DFT results

An In atom (neighbours O at 2.11, 2.13, 2.15, 2.20 and 2.34 Å; nearest metal Ga at 2.96 Å; 2.34 Å from the defect) at an O vacancy (charge +1; the missing O was bonded to 4 In; nearest metals In at 1.9 Å, In at 2.3 Å, In at 2.5 Å, In at 2.7 Å and In at 3.6 Å) in amorphous 2:1:1 indium-gallium-zinc oxide was studied in r2SCAN meta-GGA (remark: not checked against measurements; a learned potential made the glass; this method's Ga and In couplings were 30 to 70% too small in two measured radicals; the isotropic part lacks core polarization; this form is never the stable one in HSE06), where its a_iso(¹¹⁵In) equals 320 MHz, its smallest-magnitude principal value of the ¹¹⁵In hyperfine tensor equals 300 MHz, its ¹¹⁵In hyperfine coupling tensor principal component (intermediate in magnitude) equals 303 MHz and its principal value of A(¹¹⁵In) with the largest magnitude equals 358 MHz.

Within HSE06 on r²SCAN geometries, an In atom (neighbours O at 2.06, 2.12, 2.15, 2.17, 2.17 and 2.27 Å; nearest metal In at 3.11 Å; 3.91 Å from the defect) at an O vacancy (charge +1; the missing O was bonded to 1 In and 3 Zn; nearest metals Zn at 1.8 Å, In at 2.0 Å, Zn at 2.5 Å, Zn at 2.8 Å and Zn at 3.7 Å) in amorphous In-Ga-Zn oxide (In:Ga:Zn = 5:1:6) (remark: not checked against measurements; a learned potential made the glass; it may ionize in a larger cell; this method's Ga and In couplings were 30 to 70% too small in two measured radicals; the isotropic part lacks core polarization; this form is never the stable one in HSE06) is found to have an a_iso(¹¹⁵In) of 39.8 MHz, a smallest-magnitude principal value of the ¹¹⁵In hyperfine tensor of 37.7 MHz, a ¹¹⁵In hyperfine coupling tensor principal component (intermediate in magnitude) of 38.1 MHz and a principal value of A(¹¹⁵In) with the largest magnitude of 43.7 MHz.

Within LAK on r²SCAN geometries, an In atom (neighbours O at 2.09, 2.12, 2.16, 2.16 and 2.21 Å; nearest metal Ga at 3.00 Å; 4.37 Å from the defect) at interstitial H (charge 0; as H on metal; nearest metals Zn at 1.7 Å, Zn at 1.8 Å, In at 3.0 Å, Zn at 3.1 Å and Ga at 3.5 Å) in reduced-density amorphous InGaZnO₄ (ρ = 5.24 g cm⁻³) (remark: a learned potential made the glass; the structure isn't a minimum in HSE06; the isotropic part lacks core polarization; this form is never the stable one in HSE06) is found to have an a_iso(¹¹⁵In) of -51.9 MHz, a smallest-magnitude principal value of the ¹¹⁵In hyperfine tensor of -46.7 MHz, a ¹¹⁵In hyperfine coupling tensor principal component (intermediate in magnitude) of -54.3 MHz and a principal value of A(¹¹⁵In) with the largest magnitude of -54.8 MHz.

Within r2SCAN meta-GGA, an In atom (neighbours O at 2.09, 2.16, 2.19, 2.25, 2.27 and 2.29 Å; nearest metal Zn at 3.01 Å; 4.41 Å from the defect) at an O vacancy (charge +1; the missing O was bonded to 1 Ga and 3 Zn; nearest metals Ga at 1.8 Å, Zn at 2.1 Å, Zn at 2.2 Å, Zn at 2.2 Å and In at 2.9 Å) in amorphous 1:1:2 indium-gallium-zinc oxide (remark: not checked against measurements; a learned potential made the glass; it may ionize in a larger cell; this method's Ga and In couplings were 30 to 70% too small in two measured radicals; the isotropic part lacks core polarization; this form is never the stable one in HSE06) is found to have an a_iso(¹¹⁵In) of 96.2 MHz, a smallest-magnitude principal value of the ¹¹⁵In hyperfine tensor of 95.0 MHz, a ¹¹⁵In hyperfine coupling tensor principal component (intermediate in magnitude) of 95.3 MHz and a principal value of A(¹¹⁵In) with the largest magnitude of 98.4 MHz.

Within r2SCAN meta-GGA, an In atom (neighbours O at 2.08, 2.15, 2.16, 2.18 and 2.19 Å; nearest metal Zn at 3.16 Å; 5.02 Å from the defect) at an O vacancy (charge +1; the missing O was bonded to 2 In, 1 Ga and 1 Zn; nearest metals In at 2.1 Å, Zn at 2.3 Å, In at 2.6 Å, In at 3.2 Å and Ga at 3.2 Å) in amorphous In-Ga-Zn oxide (In:Ga:Zn = 5:1:3) (remark: not checked against measurements; a learned potential made the glass; it may ionize in a larger cell; this method's Ga and In couplings were 30 to 70% too small in two measured radicals; the isotropic part lacks core polarization; this form is never the stable one in HSE06) is found to have an a_iso(¹¹⁵In) of 163 MHz, a smallest-magnitude principal value of the ¹¹⁵In hyperfine tensor of 162 MHz, a ¹¹⁵In hyperfine coupling tensor principal component (intermediate in magnitude) of 163 MHz and a principal value of A(¹¹⁵In) with the largest magnitude of 164 MHz.

Within HSE06 on r²SCAN geometries, an In atom (neighbours O at 2.07, 2.10, 2.19, 2.20 and 2.28 Å; nearest metal Ga at 2.96 Å; 4.21 Å from the defect) at an O vacancy (charge +1; the missing O was bonded to 2 Ga and 1 Zn; nearest metals Ga at 1.9 Å, Zn at 1.9 Å, Ga at 1.9 Å, Ga at 3.1 Å and Ga at 3.3 Å) in amorphous 1:2:1 indium-gallium-zinc oxide (remark: not checked against measurements; a learned potential made the glass; the structure isn't a minimum in HSE06; this method's Ga and In couplings were 30 to 70% too small in two measured radicals; the isotropic part lacks core polarization; this form is never the stable one in HSE06) is found to have an a_iso(¹¹⁵In) of 20.6 MHz, a smallest-magnitude principal value of the ¹¹⁵In hyperfine tensor of 20.2 MHz, a ¹¹⁵In hyperfine coupling tensor principal component (intermediate in magnitude) of 20.4 MHz and a principal value of A(¹¹⁵In) with the largest magnitude of 21.2 MHz.

Within r2SCAN meta-GGA, an In atom (neighbours O at 2.09, 2.17, 2.17, 2.19 and 2.26 Å; nearest metal Ga at 3.04 Å; 2.43 Å from the defect) at an O vacancy (charge +1; the missing O was bonded to 2 In and 1 Ga; nearest metals Ga at 1.9 Å, In at 2.1 Å, In at 2.4 Å, Ga at 3.0 Å and Ga at 3.4 Å) in amorphous indium gallium oxide with an atomic In:Ga ratio of 1:2 (remark: not checked against measurements; a learned potential made the glass; this method's Ga and In couplings were 30 to 70% too small in two measured radicals; the isotropic part lacks core polarization; this form is never the stable one in HSE06) is found to have an a_iso(¹¹⁵In) of 57.9 MHz, a smallest-magnitude principal value of the ¹¹⁵In hyperfine tensor of 55.8 MHz, a ¹¹⁵In hyperfine coupling tensor principal component (intermediate in magnitude) of 56.8 MHz and a principal value of A(¹¹⁵In) with the largest magnitude of 61.1 MHz.

An In atom (neighbours O at 2.07, 2.08, 2.11 and 2.21 Å; nearest metal In at 2.99 Å; 2.19 Å from the defect) at an O vacancy holding one H (charge 0; as H on metal; the missing O was bonded to 2 In and 1 Zn; nearest metals In at 1.8 Å, Zn at 2.0 Å, In at 2.2 Å, In at 3.5 Å and Ga at 3.5 Å) in amorphous 4:2:3 indium-gallium-zinc oxide was studied in HSE06 on r²SCAN geometries (remark: not checked against measurements; a learned potential made the glass; it may ionize in a larger cell; this method's Ga and In couplings were 30 to 70% too small in two measured radicals; the isotropic part lacks core polarization; this form is never the stable one in HSE06), where its a_iso(¹¹⁵In) equals 1345 MHz, its smallest-magnitude principal value of the ¹¹⁵In hyperfine tensor equals 1302 MHz, its ¹¹⁵In hyperfine coupling tensor principal component (intermediate in magnitude) equals 1305 MHz and its principal value of A(¹¹⁵In) with the largest magnitude equals 1428 MHz.

An In atom (neighbours O at 2.09, 2.13, 2.14, 2.16 and 2.22 Å; nearest metal Zn at 2.96 Å; 4.01 Å from the defect) at interstitial H (charge 0; as H on metal; nearest metals Zn at 1.7 Å, Zn at 2.0 Å, Zn at 2.2 Å, Zn at 2.7 Å and Zn at 2.8 Å) in amorphous indium zinc oxide with an atomic In:Zn ratio of 1:3 was studied in HSE06 on r²SCAN geometries (remark: a learned potential made the glass; the structure isn't a minimum in HSE06; this method's Ga and In couplings were 30 to 70% too small in two measured radicals; the isotropic part lacks core polarization; this form is never the stable one in HSE06), where its a_iso(¹¹⁵In) equals -47.9 MHz, its smallest-magnitude principal value of the ¹¹⁵In hyperfine tensor equals -43.9 MHz, its ¹¹⁵In hyperfine coupling tensor principal component (intermediate in magnitude) equals -49.8 MHz and its principal value of A(¹¹⁵In) with the largest magnitude equals -49.9 MHz.

Within LAK on r²SCAN geometries, an In atom (neighbours O at 2.07, 2.12, 2.15, 2.30 and 2.34 Å; H at 2.05 Å; nearest metal Zn at 3.04 Å; 2.05 Å from the defect) at an O vacancy holding one H (charge 0; as H on metal; the missing O was bonded to 1 In, 1 Ga and 2 Zn; nearest metals Zn at 1.7 Å, Zn at 1.9 Å, Ga at 2.2 Å, In at 2.3 Å and Zn at 2.8 Å) in amorphous 1:3:6 indium-gallium-zinc oxide (remark: not checked against measurements; a learned potential made the glass; it may ionize in a larger cell; the isotropic part lacks core polarization; this form is never the stable one in HSE06) is found to have an a_iso(¹¹⁵In) of 152 MHz, a smallest-magnitude principal value of the ¹¹⁵In hyperfine tensor of 143 MHz, a ¹¹⁵In hyperfine coupling tensor principal component (intermediate in magnitude) of 144 MHz and a principal value of A(¹¹⁵In) with the largest magnitude of 170 MHz.

An In atom (neighbours O at 2.11, 2.12, 2.17, 2.19 and 2.30 Å; nearest metal In at 3.17 Å; 7.27 Å from the defect) at an O vacancy holding one H (charge 0; as H on metal; the missing O was bonded to 2 In and 2 Zn; nearest metals In at 2.0 Å, Zn at 2.1 Å, In at 2.2 Å, Zn at 2.3 Å and Zn at 3.0 Å) in amorphous indium zinc oxide with an atomic In:Zn ratio of 1:1 was studied in r2SCAN meta-GGA (remark: not checked against measurements; a learned potential made the glass; it may ionize in a larger cell; this method's Ga and In couplings were 30 to 70% too small in two measured radicals; the isotropic part lacks core polarization; this form is never the stable one in HSE06), where its a_iso(¹¹⁵In) equals 125 MHz, its smallest-magnitude principal value of the ¹¹⁵In hyperfine tensor equals 122 MHz, its ¹¹⁵In hyperfine coupling tensor principal component (intermediate in magnitude) equals 123 MHz and its principal value of A(¹¹⁵In) with the largest magnitude equals 131 MHz.

Within HSE06 on r²SCAN geometries, an In atom (neighbours O at 2.04, 2.07, 2.07 and 2.08 Å; nearest metal Ga at 3.34 Å; 4.24 Å from the defect) at an O vacancy holding one H (charge 0; as H on metal; the missing O was bonded to 3 In; nearest metals In at 2.0 Å, In at 2.3 Å, In at 2.5 Å, In at 3.0 Å and In at 3.5 Å) in amorphous In-Ga-Zn oxide (In:Ga:Zn = 3:2:1) (remark: not checked against measurements; a learned potential made the glass; it may ionize in a larger cell; this method's Ga and In couplings were 30 to 70% too small in two measured radicals; the isotropic part lacks core polarization; this form is never the stable one in HSE06) is found to have an a_iso(¹¹⁵In) of 65.9 MHz, a smallest-magnitude principal value of the ¹¹⁵In hyperfine tensor of 65.4 MHz, a ¹¹⁵In hyperfine coupling tensor principal component (intermediate in magnitude) of 65.7 MHz and a principal value of A(¹¹⁵In) with the largest magnitude of 66.8 MHz.

Within r2SCAN meta-GGA, an In atom (neighbours O at 2.09, 2.15, 2.18, 2.25 and 2.57 Å; nearest metal In at 3.20 Å; 2.31 Å from the defect) at an O vacancy (charge +1; the missing O was bonded to 4 In; nearest metals In at 2.2 Å, In at 2.3 Å, In at 2.4 Å and In at 2.7 Å) in amorphous In-Ga-Zn oxide (In:Ga:Zn = 10:1:1) (remark: not checked against measurements; a learned potential made the glass; it may ionize in a larger cell; this method's Ga and In couplings were 30 to 70% too small in two measured radicals; the isotropic part lacks core polarization; this form is never the stable one in HSE06) is found to have an a_iso(¹¹⁵In) of 549 MHz, a smallest-magnitude principal value of the ¹¹⁵In hyperfine tensor of 538 MHz, a ¹¹⁵In hyperfine coupling tensor principal component (intermediate in magnitude) of 540 MHz and a principal value of A(¹¹⁵In) with the largest magnitude of 569 MHz.

An In atom (neighbours O at 2.05, 2.14, 2.15, 2.17 and 2.19 Å; nearest metal In at 3.25 Å; 5.21 Å from the defect) at an O vacancy holding one H (charge 0; as H on metal; the missing O was bonded to 3 In and 1 Ga; nearest metals In at 2.1 Å, In at 2.4 Å, Ga at 2.6 Å, In at 3.0 Å and In at 3.0 Å) in amorphous In-Ga-Zn oxide (In:Ga:Zn = 4:1:1) was studied in r2SCAN meta-GGA (remark: not checked against measurements; a learned potential made the glass; this method's Ga and In couplings were 30 to 70% too small in two measured radicals; the isotropic part lacks core polarization; this form is never the stable one in HSE06), where its a_iso(¹¹⁵In) equals 67.4 MHz, its smallest-magnitude principal value of the ¹¹⁵In hyperfine tensor equals 64.5 MHz, its ¹¹⁵In hyperfine coupling tensor principal component (intermediate in magnitude) equals 64.6 MHz and its principal value of A(¹¹⁵In) with the largest magnitude equals 73.0 MHz.

Within HSE06 on r²SCAN geometries, an In atom (neighbours O at 2.08, 2.10, 2.12, 2.18, 2.21 and 2.51 Å; nearest metal Ga at 2.80 Å; 2.24 Å from the defect) at an O vacancy (charge +1; the missing O was bonded to 1 In and 2 Ga; nearest metals Ga at 1.5 Å, Ga at 1.8 Å, In at 2.2 Å, Ga at 3.4 Å and In at 3.4 Å) in amorphous In-Ga-Zn oxide (In:Ga:Zn = 1:4:1) (remark: not checked against measurements; a learned potential made the glass; this method's Ga and In couplings were 30 to 70% too small in two measured radicals; the isotropic part lacks core polarization; this form is never the stable one in HSE06) is found to have an a_iso(¹¹⁵In) of -38.9 MHz, a smallest-magnitude principal value of the ¹¹⁵In hyperfine tensor of -37.1 MHz, a ¹¹⁵In hyperfine coupling tensor principal component (intermediate in magnitude) of -39.0 MHz and a principal value of A(¹¹⁵In) with the largest magnitude of -40.4 MHz.

An In atom (neighbours O at 2.03, 2.17, 2.20 and 2.27 Å; nearest metal Zn at 2.78 Å; 1.98 Å from the defect) with the most spin in its sphere at an O vacancy (charge +1; the missing O was bonded to 1 In and 2 Zn; nearest metals Zn at 1.6 Å, In at 2.0 Å, Zn at 2.5 Å, Zn at 3.3 Å and Zn at 3.4 Å) in amorphous In-Ga-Zn oxide (In:Ga:Zn = 2:1:3) was studied in r2SCAN meta-GGA (remark: not checked against measurements; a learned potential made the glass; the structure isn't a minimum in HSE06; it may ionize in a larger cell; this method's Ga and In couplings were 30 to 70% too small in two measured radicals; the isotropic part lacks core polarization; this form is never the stable one in HSE06), where its a_iso(¹¹⁵In) equals 2243 MHz, its smallest-magnitude principal value of the ¹¹⁵In hyperfine tensor equals 2181 MHz, its ¹¹⁵In hyperfine coupling tensor principal component (intermediate in magnitude) equals 2189 MHz and its principal value of A(¹¹⁵In) with the largest magnitude equals 2359 MHz.